Relaxed structures from a DFT study of these cases:
- an O vacancy with added S near the interface of monoclinic HfO2(001) on amorphous SiO2
- an O vacancy near the interface of monoclinic HfO2(001) on amorphous SiO2

They can include metastable forms and reference structures, such as a clean host or a free molecule. Learned potentials proposed many of the starting structures, and made any amorphous part.

A periodic cell (Hf50O177SSi39, charge +1, net moment 1 μB), relaxed in HSE06:
267
Lattice="11.4649 0 0 0.1224 11.5557 0 0 0 26.6217" pbc="T T T"
O 10.529 1.85 0.123
O 0.547 4.094 0.067
O 2.946 8.649 0.144
O 7.987 8.819 0.082
O 3.49 11.338 0.087
O 1.228 6.753 0.247
O 6.231 4.143 0.286
O 2.841 2.316 0.501
O 9.68 5.345 0.502
O 0.651 9.336 0.543
O 7.521 0.269 0.623
Hf 5.761 11.415 0.603
O 5.5 7.015 0.811
Hf 3.585 6.791 1.009
Hf 10.052 9.04 0.973
Hf 0.834 2.266 1.216
Hf 7.814 4.522 1.237
Hf 4.785 3.199 1.337
Hf 9.181 0.816 1.415
Hf 0.174 5.613 1.581
Hf 2.471 10.138 1.567
Hf 6.873 8.031 1.666
O 1.256 0.354 1.789
O 8.37 2.72 1.81
O 3.685 4.898 1.768
O 5.89 9.769 1.866
O 10.69 7.391 2.014
O 5.535 1.493 2.334
O 10.192 10.73 2.425
O 0.968 3.818 2.537
O 7.81 6.213 2.456
O 3.351 8.408 2.607
O 10.885 1.79 2.744
O 8.672 8.719 2.724
O 6.367 4.073 2.808
O 1.765 6.317 2.799
O 3.906 11.008 2.803
O 3.61 2.884 3.217
O 10.393 5.17 3.238
O 8.214 0.608 3.305
O 1.306 9.787 3.284
O 5.972 7.65 3.506
Hf 0.285 0.05 3.656
Hf 7.212 2.349 3.662
Hf 2.704 4.656 3.67
Hf 9.564 7.023 3.708
Hf 4.909 9.407 3.741
Hf 4.042 1.102 4.016
Hf 10.927 3.4 4.142
Hf 6.391 5.745 4.147
Hf 1.838 7.981 4.126
Hf 8.745 10.349 4.106
O 2.005 0.846 4.417
O 8.917 3.121 4.479
O 4.391 5.479 4.45
O 6.73 10.102 4.453
O 11.295 7.621 4.58
O 5.937 1.376 5.034
O 1.373 3.705 5.076
O 8.284 5.995 5.102
O 10.626 10.614 5.085
O 3.716 8.322 5.171
O 11.218 1.53 5.343
O 6.665 3.847 5.361
O 2.141 6.157 5.381
O 9.034 8.453 5.391
O 4.453 10.781 5.359
O 3.671 2.111 5.893
O 1.445 9.05 5.925
O 10.569 4.441 5.957
O 6.038 6.668 6.042
O 8.367 11.326 5.962
Hf 1.668 1.82 6.261
Hf 8.548 4.127 6.311
Hf 4.011 6.471 6.327
Hf 10.937 8.718 6.342
Hf 6.365 11.03 6.276
Hf 9.979 0.49 6.728
Hf 5.395 2.821 6.683
Hf 0.841 5.175 6.73
Hf 3.178 9.744 6.745
Hf 7.771 7.426 6.775
O 8.986 2.265 7.057
O 4.437 4.611 7.067
O 6.795 9.208 7.108
O 2.203 11.529 7.062
O 11.409 6.978 7.243
O 6.301 1.125 7.661
O 1.706 3.466 7.653
O 8.646 5.745 7.728
O 10.979 10.346 7.726
O 4.084 8.06 7.773
O 0.179 1.372 7.941
O 4.884 10.609 7.944
O 7.097 3.71 7.961
O 2.532 6.043 7.975
O 9.432 8.286 8.105
O 4.365 2.514 8.53
O 2.082 9.404 8.528
O 8.976 0.192 8.612
O 11.28 4.889 8.579
O 6.754 7.152 8.67
Hf 7.987 1.98 8.882
Hf 3.451 4.356 8.868
Hf 5.766 8.909 8.938
Hf 1.159 11.2 8.883
Hf 10.345 6.638 9.086
Hf 4.891 0.679 9.254
Hf 0.171 3.043 9.261
Hf 7.222 5.312 9.367
Hf 2.569 7.634 9.425
Hf 9.49 9.904 9.432
O 2.836 0.347 9.629
O 9.666 2.775 9.634
O 5.208 5.041 9.75
O 7.482 9.665 9.764
O 0.593 7.277 10.008
O 2.09 3.347 10.179
O 6.729 0.946 10.29
O 9.045 5.57 10.322
O 4.489 7.895 10.389
O 11.383 10.267 10.37
O 2.955 5.698 10.517
O 0.517 1.21 10.552
O 7.394 3.443 10.55
O 5.198 10.325 10.572
O 9.822 8.093 10.929
O 4.496 1.709 11.03
O 11.309 4.009 11.136
O 2.211 8.939 11.109
Hf 2.542 1.629 11.162
O 9.094 10.946 11.236
Hf 9.264 3.791 11.528
Hf 4.832 5.997 11.55
O 6.828 6.277 11.493
Hf 7.104 10.575 11.637
Hf 10.66 0.179 11.816
Hf 6.312 2.318 11.908
Hf 1.567 4.706 11.922
Hf 0.289 8.324 11.889
Hf 3.937 9.416 11.934
O 9.624 1.893 12.188
O 5.19 4.047 12.396
O 1.565 6.719 12.377
Hf 8.447 7.171 12.456
O 7.461 8.891 12.482
O 2.631 3.048 12.724
S 2.199 11.293 12.663
O 7.332 0.674 12.89
O 4.151 7.626 12.905
O 9.409 5.16 12.997
O 7.839 3.057 13.116
O 11.123 10.099 13.105
O 5.148 10.774 13.103
O 3.38 5.359 13.155
O 10.642 7.207 13.335
O 4.858 1.93 13.529
Si 4.012 3.579 13.465
Si 2.745 6.946 13.532
Si 8.527 1.6 13.636
O 0.495 4.779 13.576
O 1.902 8.611 13.688
Si 10.665 5.638 13.939
O 9.966 0.605 13.955
Si 4.766 0.414 14.187
O 8.04 6.931 14.409
Si 10.897 10.887 14.543
O 3.227 0.259 14.738
O 3.971 3.756 15.027
O 8.044 1.652 15.241
O 2.554 6.919 15.177
Si 1.813 8.376 15.315
O 0.813 11.325 15.271
O 5.751 0.374 15.441
O 10.49 5.318 15.513
O 9.928 10.116 15.511
Si 2.335 11.151 15.835
O 0.326 8.328 15.902
Si 8.03 7.01 16.009
O 2.634 9.574 16.016
Si 6.75 1.422 16.202
O 5.917 2.795 16.521
Si 4.506 3.604 16.53
O 6.605 7.53 16.518
Si 10.426 8.956 16.526
O 9.171 8.009 16.577
O 8.433 5.68 16.883
O 4.583 5.117 17.057
Si 10.011 5.336 17.068
O 2.49 0.31 17.214
O 3.337 2.822 17.316
O 7.109 0.707 17.609
O 4.341 7.739 17.63
O 6.256 9.816 17.72
O 11.052 6.398 17.765
Si 5.891 8.245 17.766
O 10.755 9.664 17.911
O 2.266 6.108 18.041
Si 3.876 6.216 18.012
O 10.106 4.066 18.1
Si 2.787 1.582 18.164
Si 7.029 10.968 18.574
O 1.372 1.91 18.838
Si 0.842 6.258 18.796
O 8.515 10.535 19.083
O 3.925 1.207 19.215
O 6.393 7.735 19.225
Si 10.123 10.413 19.199
O 10.741 0.283 19.322
O 4.518 5.888 19.46
Si 10.611 4.103 19.674
O 0.527 4.958 19.7
O 0.892 7.588 19.679
Si 0.306 1.368 19.929
O 6.078 11.249 19.856
Si 5.867 6.495 20.11
O 7.078 5.441 20.225
O 10.871 2.647 20.3
Si 4.774 0.625 20.449
O 10.6 9.482 20.435
O 1.79 9.892 20.478
O 9.544 4.811 20.655
Si 0.594 8.796 20.669
O 1.152 0.785 21.188
O 5.547 1.825 21.192
Si 8.12 4.964 21.367
O 3.803 11.416 21.398
Si 2.22 11.056 21.535
O 5.412 6.9 21.611
O 7.577 3.524 21.935
O 5.093 4.25 21.997
Si 6.067 2.971 22.184
O 0.609 8.302 22.204
O 8.202 6.106 22.544
Si 4.995 5.734 22.648
O 1.827 10.486 23.017
O 3.524 5.891 23.223
Si 0.838 9.261 23.477
O 5.951 2.328 23.68
O 6.02 5.806 23.897
Si 7.427 6.568 23.907
O 10.897 9.812 24.018
O 7.179 8.139 24.197
O 10.171 0.694 24.341
O 11.205 3.003 24.438
O 1.781 4.549 24.408
O 8.37 10.365 24.475
O 3.507 1.417 24.564
Si 3.255 5.13 24.628
O 1.439 8.369 24.665
Si 4.82 2.376 24.812
O 10.831 5.556 24.757
Si 9.88 10.753 24.813
O 4.233 3.864 24.919
Si 0.368 4.35 25.074
Si 11.108 1.624 25.219
O 8.258 6.021 25.188
Si 7.344 9.372 25.247
O 1.15 1.111 25.7
Si 9.757 6.245 25.741
O 6.026 10.184 25.672
O 3.471 6.131 25.815
Si 2.789 1.104 25.978
O 10.204 7.749 26.014
O 5.276 1.805 26.284
Si 1.447 8.229 26.251
O 10.019 10.777 26.436

A periodic cell (Hf50O177SSi39), relaxed in HSE06:
267
Lattice="11.4649 0 0 0.1224 11.5557 0 0 0 26.6217" pbc="T T T"
O 10.526 1.852 0.12
O 0.544 4.097 0.066
O 2.94 8.651 0.145
O 7.982 8.82 0.084
O 3.489 11.34 0.086
O 1.217 6.756 0.239
O 6.231 4.149 0.285
O 2.837 2.318 0.501
O 9.678 5.348 0.501
O 0.646 9.34 0.544
O 7.52 0.271 0.62
Hf 5.758 11.421 0.619
O 5.488 7.021 0.817
Hf 3.573 6.793 1.023
Hf 10.047 9.043 0.979
Hf 0.83 2.268 1.219
Hf 7.812 4.523 1.242
Hf 4.787 3.204 1.346
Hf 9.177 0.82 1.419
Hf 0.173 5.617 1.586
Hf 2.469 10.14 1.573
Hf 6.867 8.03 1.673
O 1.252 0.356 1.782
O 8.368 2.721 1.805
O 3.683 4.896 1.765
O 5.892 9.772 1.867
O 10.685 7.393 2.009
O 5.534 1.488 2.328
O 10.189 10.73 2.419
O 0.968 3.819 2.535
O 7.805 6.213 2.455
O 3.349 8.411 2.606
O 10.879 1.792 2.735
O 8.669 8.72 2.723
O 6.364 4.071 2.806
O 1.771 6.321 2.787
O 3.908 11.011 2.8
O 3.621 2.89 3.223
O 10.394 5.175 3.235
O 8.214 0.611 3.304
O 1.307 9.793 3.285
O 5.971 7.653 3.508
Hf 0.28 0.056 3.658
Hf 7.212 2.352 3.672
Hf 2.703 4.659 3.676
Hf 9.561 7.027 3.716
Hf 4.908 9.41 3.75
Hf 4.041 1.103 4.026
Hf 10.924 3.402 4.146
Hf 1.837 7.984 4.134
Hf 8.74 10.35 4.112
Hf 6.39 5.745 4.157
O 2.003 0.856 4.402
O 4.39 5.482 4.444
O 8.914 3.128 4.471
O 6.727 10.103 4.453
O 11.292 7.626 4.572
O 5.938 1.38 5.031
O 1.374 3.707 5.071
O 8.286 5.999 5.1
O 10.625 10.617 5.077
O 3.716 8.325 5.167
O 11.212 1.531 5.321
O 6.666 3.85 5.36
O 2.14 6.157 5.371
O 9.031 8.456 5.389
O 4.454 10.786 5.359
O 3.671 2.1 5.902
O 1.444 9.04 5.925
O 10.567 4.437 5.952
O 6.037 6.664 6.044
O 8.363 11.32 5.959
Hf 1.661 1.819 6.26
Hf 8.546 4.129 6.32
Hf 4.007 6.468 6.336
Hf 6.362 11.025 6.29
Hf 10.932 8.72 6.352
Hf 9.977 0.493 6.728
Hf 5.395 2.823 6.696
Hf 0.841 5.177 6.738
Hf 7.768 7.431 6.79
Hf 3.175 9.743 6.752
O 8.973 2.262 7.042
O 2.186 11.52 7.03
O 4.432 4.608 7.061
O 6.79 9.208 7.111
O 11.405 6.979 7.232
O 1.709 3.461 7.647
O 6.3 1.118 7.66
O 8.639 5.742 7.727
O 10.978 10.351 7.714
O 4.084 8.054 7.763
O 0.175 1.38 7.899
O 7.095 3.71 7.959
O 2.529 6.031 7.963
O 4.882 10.604 7.951
O 9.433 8.288 8.101
O 4.396 2.531 8.545
O 2.092 9.416 8.527
O 8.976 0.195 8.604
O 11.278 4.892 8.566
O 6.758 7.157 8.673
Hf 7.985 1.981 8.888
Hf 3.447 4.352 8.884
Hf 1.162 11.216 8.879
Hf 5.75 8.907 8.963
Hf 10.341 6.636 9.094
Hf 4.887 0.679 9.268
Hf 0.184 3.04 9.256
Hf 7.217 5.312 9.38
Hf 2.565 7.631 9.429
Hf 9.492 9.913 9.443
O 2.839 0.397 9.562
O 9.662 2.793 9.608
O 5.204 5.053 9.748
O 7.477 9.665 9.769
O 0.585 7.25 9.998
O 2.092 3.349 10.18
O 6.74 0.944 10.292
O 9.043 5.565 10.325
O 11.39 10.249 10.343
O 4.486 7.892 10.369
O 0.489 1.234 10.464
O 7.391 3.435 10.548
O 2.951 5.707 10.513
O 5.183 10.33 10.597
O 9.821 8.079 10.92
O 4.495 1.665 11.057
O 11.313 4.014 11.124
O 2.19 8.865 11.084
Hf 2.525 1.582 11.189
O 9.129 10.928 11.244
Hf 9.276 3.767 11.52
Hf 4.826 6.031 11.547
O 6.831 6.283 11.485
Hf 7.136 10.565 11.643
Hf 10.764 0.155 11.816
Hf 6.313 2.303 11.916
Hf 1.578 4.702 11.919
Hf 0.291 8.323 11.892
Hf 3.845 9.503 11.96
O 9.673 1.871 12.173
O 5.206 4.047 12.384
O 1.549 6.712 12.397
Hf 8.46 7.16 12.451
O 7.493 8.889 12.5
S 2.06 11.356 12.609
O 2.655 3.075 12.708
O 7.356 0.66 12.887
O 4.138 7.677 12.883
O 9.407 5.14 12.993
O 7.87 3.031 13.091
O 3.406 5.395 13.135
O 11.079 10.03 13.125
O 5.062 10.793 13.144
O 10.633 7.184 13.337
Si 4.039 3.564 13.456
Si 2.756 6.962 13.517
Si 8.574 1.578 13.612
O 4.86 1.942 13.56
O 0.494 4.75 13.573
O 1.915 8.633 13.674
O 10.001 0.589 13.949
Si 10.667 5.615 13.93
Si 4.737 0.424 14.246
O 8.033 6.907 14.409
Si 10.91 10.861 14.543
O 3.316 0.347 15.001
O 4.004 3.821 15.011
O 8.105 1.674 15.229
O 2.559 6.934 15.163
Si 1.825 8.394 15.301
O 0.815 11.28 15.301
O 5.864 0.348 15.382
O 10.489 5.296 15.51
O 9.921 10.128 15.533
O 0.335 8.334 15.892
Si 2.334 11.151 15.893
Si 8.041 6.996 16.003
O 2.656 9.567 16.024
Si 6.801 1.413 16.166
O 5.925 2.765 16.495
Si 4.508 3.562 16.509
O 6.623 7.522 16.531
Si 10.433 8.954 16.517
O 9.191 7.988 16.563
O 8.437 5.669 16.888
O 4.575 5.044 17.127
Si 10.015 5.322 17.061
O 3.325 2.726 17.225
O 2.334 0.233 17.349
O 7.144 0.705 17.59
O 4.355 7.704 17.627
O 6.262 9.81 17.724
O 11.06 6.381 17.759
Si 5.896 8.238 17.767
O 10.755 9.634 17.922
Si 3.878 6.19 18.029
O 10.104 4.058 18.106
O 2.268 6.094 18.06
Si 2.754 1.56 18.162
Si 7.043 10.975 18.557
Si 0.838 6.25 18.799
O 1.383 1.996 18.879
O 8.525 10.544 19.086
O 3.92 1.23 19.207
O 6.389 7.743 19.238
Si 10.136 10.421 19.188
O 10.763 0.292 19.287
O 4.506 5.903 19.494
Si 10.602 4.099 19.68
O 0.516 4.957 19.716
O 0.875 7.584 19.681
O 6.085 11.274 19.834
Si 0.307 1.385 19.923
Si 5.862 6.508 20.125
O 7.069 5.448 20.234
O 10.847 2.642 20.315
Si 4.773 0.639 20.43
O 10.614 9.512 20.442
O 1.807 9.879 20.475
O 9.535 4.814 20.659
Si 0.596 8.8 20.665
O 1.148 0.775 21.177
O 5.541 1.834 21.189
Si 8.113 4.969 21.373
O 3.807 11.42 21.382
Si 2.225 11.055 21.523
O 5.419 6.912 21.631
O 7.57 3.529 21.941
O 5.086 4.258 22.004
Si 6.058 2.976 22.185
O 0.611 8.306 22.202
O 8.197 6.111 22.549
Si 4.993 5.74 22.659
O 1.833 10.489 23.008
O 3.522 5.901 23.232
Si 0.84 9.268 23.472
O 5.944 2.331 23.68
O 6.018 5.805 23.907
Si 7.422 6.574 23.914
O 10.898 9.822 24.008
O 7.169 8.143 24.202
O 10.166 0.698 24.34
O 11.204 3.005 24.436
O 1.776 4.555 24.406
O 8.369 10.363 24.473
O 3.504 1.421 24.567
Si 3.249 5.136 24.635
O 1.438 8.38 24.664
Si 4.815 2.381 24.816
O 10.825 5.558 24.755
Si 9.878 10.755 24.811
O 4.228 3.869 24.915
Si 0.364 4.353 25.075
Si 11.106 1.625 25.219
O 8.256 6.027 25.191
Si 7.339 9.379 25.253
O 1.148 1.11 25.693
Si 9.756 6.251 25.743
O 6.023 10.194 25.675
O 3.464 6.135 25.823
Si 2.785 1.106 25.981
O 10.199 7.756 26.008
O 5.274 1.812 26.285
Si 1.442 8.234 26.252
O 10.019 10.777 26.431

A periodic cell (Hf50O178Si39), relaxed in r2SCAN:
267
Lattice="11.4649 0 0 0.1224 11.5557 0 0 0 26.6217" pbc="T T T"
O 0.527 4.086 0.039
O 10.485 1.841 0.09
O 2.874 8.648 0.077
O 7.931 8.845 0.103
O 3.441 11.325 0.075
O 1.164 6.738 0.189
O 6.142 4.169 0.288
O 2.771 2.3 0.498
O 9.641 5.302 0.522
O 0.581 9.316 0.498
O 7.444 0.258 0.611
O 5.452 7.018 0.744
Hf 5.669 11.41 0.679
Hf 3.541 6.786 0.939
Hf 9.989 9.023 0.965
Hf 0.773 2.239 1.209
Hf 7.75 4.498 1.227
Hf 9.116 0.793 1.39
Hf 4.719 3.198 1.373
Hf 2.4 10.104 1.537
Hf 0.128 5.589 1.571
O 3.603 4.904 1.738
Hf 6.818 7.993 1.669
O 1.184 0.319 1.761
O 8.301 2.694 1.794
O 5.85 9.734 1.879
O 10.627 7.361 1.99
O 5.467 1.453 2.351
O 10.125 10.696 2.387
O 0.908 3.778 2.531
O 7.744 6.17 2.452
O 3.286 8.361 2.554
O 10.808 1.754 2.728
O 8.61 8.675 2.713
O 6.29 4.028 2.811
O 1.674 6.28 2.808
O 3.854 10.974 2.762
O 3.54 2.861 3.22
O 10.326 5.123 3.223
O 8.137 0.566 3.274
O 1.243 9.743 3.261
O 5.885 7.586 3.487
Hf 0.208 0.01 3.643
Hf 7.139 2.302 3.676
Hf 2.615 4.625 3.687
Hf 9.491 6.977 3.701
Hf 4.832 9.357 3.737
Hf 3.97 1.06 4.017
Hf 10.856 3.36 4.144
Hf 1.77 7.939 4.118
Hf 8.664 10.309 4.086
Hf 6.315 5.694 4.164
O 1.933 0.794 4.394
O 6.651 10.037 4.444
O 8.851 3.046 4.493
O 4.318 5.397 4.463
O 11.224 7.563 4.552
O 5.863 1.32 5.023
O 10.545 10.556 5.034
O 1.307 3.642 5.089
O 8.219 5.933 5.107
O 3.646 8.253 5.148
O 11.146 1.474 5.327
O 4.369 10.731 5.336
O 6.597 3.787 5.376
O 2.06 6.084 5.405
O 8.946 8.392 5.364
O 3.592 2.049 5.895
O 1.36 8.976 5.911
O 8.277 11.303 5.918
O 10.495 4.385 5.953
O 5.954 6.593 6.046
Hf 1.588 1.741 6.275
Hf 8.476 4.059 6.339
Hf 10.848 8.623 6.333
Hf 6.276 10.964 6.287
Hf 3.924 6.36 6.369
Hf 9.902 0.42 6.7
Hf 5.315 2.752 6.706
Hf 3.105 9.656 6.734
Hf 0.772 5.066 6.777
Hf 7.699 7.349 6.78
O 2.134 11.448 7.028
O 8.966 2.239 7.119
O 4.362 4.535 7.128
O 6.711 9.125 7.088
O 11.313 6.859 7.224
O 6.209 1.05 7.647
O 10.879 10.279 7.633
O 1.651 3.355 7.701
O 8.575 5.654 7.763
O 4.003 7.958 7.757
O 0.097 1.294 7.939
O 4.778 10.522 7.922
O 7.014 3.63 7.987
O 2.443 5.92 8.033
O 9.349 8.196 8.024
O 8.825 0.085 8.511
O 4.277 2.433 8.533
O 2.005 9.301 8.498
O 11.153 4.71 8.616
O 6.666 7.036 8.678
Hf 7.91 1.876 8.896
Hf 5.665 8.809 8.934
Hf 1.085 11.116 8.867
Hf 3.32 4.211 8.968
Hf 10.229 6.518 9.062
Hf 4.702 0.599 9.276
Hf 9.379 9.834 9.347
Hf 0.159 2.896 9.364
Hf 7.099 5.208 9.43
Hf 2.493 7.558 9.446
O 2.705 0.253 9.657
O 7.391 9.538 9.714
O 9.635 2.442 9.859
O 5.092 4.893 9.852
O 0.528 7.105 9.911
O 6.59 0.839 10.242
O 11.26 10.127 10.194
O 2.023 3.175 10.294
O 8.963 5.384 10.399
O 4.429 7.734 10.385
O 0.458 0.992 10.535
O 7.33 3.294 10.529
O 5.134 10.232 10.503
O 2.827 5.601 10.631
O 9.687 7.92 10.719
O 4.316 1.616 11.065
O 2.11 8.844 11.1
O 8.967 10.956 11.128
O 11.252 3.867 11.254
Hf 2.311 1.207 11.52
O 6.712 6.113 11.515
Hf 9.214 3.625 11.586
Hf 4.706 5.918 11.626
Hf 7.058 10.458 11.594
Hf 0.114 8.253 11.702
Hf 6.13 2.193 11.787
Hf 10.751 11.535 11.823
Hf 3.854 9.466 11.894
Hf 1.554 4.59 12.027
O 3.027 11.144 12.347
Hf 8.414 7.026 12.366
O 7.525 8.755 12.36
O 5.004 3.849 12.483
O 1.463 6.88 12.563
O 11.001 9.835 12.703
O 9.638 1.655 12.788
O 2.535 2.886 12.838
O 7.209 0.665 12.871
O 7.605 3.071 13.044
O 4.007 7.715 13.001
O 0.698 0.663 13.133
O 9.355 4.932 13.09
O 5.46 10.5 13.079
O 10.485 7.07 13.161
O 3.286 5.394 13.27
Si 3.993 3.091 13.537
O 4.772 1.585 13.604
Si 8.248 1.703 13.64
Si 2.713 6.886 13.587
O 0.48 4.782 13.656
Si 10.59 5.585 13.935
Si 5.03 0.036 14.236
O 8.079 6.931 14.348
O 1.597 9.828 14.256
Si 0.836 11.299 14.454
O 3.873 3.51 15.048
O 10.789 11.047 15.041
O 2.289 7.406 15.065
O 3.931 11.008 15.08
O 8.202 1.673 15.265
O 6.138 0.239 15.383
O 10.408 5.398 15.537
Si 1.59 8.8 15.526
O 8.938 9.145 15.517
O 1.533 0.423 15.699
Si 8.225 7.685 15.748
O 11.499 8.648 15.92
Si 10.335 9.793 15.978
Si 6.887 1.384 16.225
Si 2.9 11.118 16.303
O 5.994 2.74 16.413
O 6.763 7.86 16.395
Si 4.601 3.585 16.475
O 2.414 9.601 16.685
O 4.779 5.164 16.755
O 9.046 6.942 16.967
Si 10.26 5.884 17.069
O 3.532 2.977 17.511
O 10.22 10.337 17.48
O 3.424 0.322 17.562
O 0.166 6.592 17.562
O 4.571 7.717 17.641
O 7.202 0.789 17.695
Si 6.082 8.324 17.767
O 6.317 9.911 17.85
Si 4.207 6.153 17.911
O 2.628 5.988 18.107
O 10.011 4.723 18.219
Si 3.081 1.694 18.366
O 1.504 1.707 18.683
Si 7.029 11.087 18.705
Si 1.217 6.383 18.764
Si 10.062 10.591 19.053
O 4.987 5.665 19.24
O 6.657 7.705 19.168
O 10.739 0.381 19.436
O 8.465 10.69 19.364
O 1.366 7.735 19.618
O 3.978 1.74 19.691
Si 10.714 4.403 19.679
O 0.661 5.2 19.716
Si 0.382 1.48 19.835
O 10.759 9.383 19.887
O 5.941 11.384 19.862
O 11.016 2.85 19.962
Si 6.149 6.442 20.042
O 7.394 5.468 20.316
O 1.819 10.154 20.441
Si 0.74 8.934 20.476
Si 4.822 0.794 20.683
O 9.805 4.876 20.936
O 1.18 1.027 21.196
O 5.849 1.719 21.505
O 5.469 6.832 21.473
O 3.678 0.009 21.559
Si 8.334 5.026 21.555
Si 2.193 11.261 21.581
O 5.221 4.2 21.966
O 0.555 8.493 22.03
O 7.752 3.605 22.144
Si 6.25 3.01 22.364
Si 5.03 5.705 22.55
O 8.295 6.199 22.698
O 1.705 10.626 23.015
O 3.537 5.834 23.089
Si 0.741 9.341 23.395
O 5.993 5.825 23.847
O 6.057 2.489 23.895
O 10.765 9.809 23.937
Si 7.382 6.604 23.994
O 10.117 0.7 24.316
O 1.696 4.69 24.345
O 7.097 8.166 24.255
O 11.232 2.984 24.401
Si 3.208 5.182 24.546
O 8.268 10.411 24.487
O 3.525 1.434 24.573
O 1.332 8.41 24.578
O 10.693 5.499 24.745
Si 9.797 10.764 24.789
Si 4.801 2.437 24.89
O 4.127 3.894 24.923
Si 0.322 4.36 25.051
Si 11.083 1.61 25.191
O 8.128 6.024 25.318
Si 7.26 9.416 25.29
O 1.118 1.065 25.652
O 3.443 6.231 25.695
O 5.929 10.203 25.71
Si 9.677 6.216 25.771
Si 2.752 1.094 25.962
O 10.129 7.728 25.991
Si 1.374 8.221 26.178
O 5.21 1.834 26.36
O 9.966 10.768 26.408
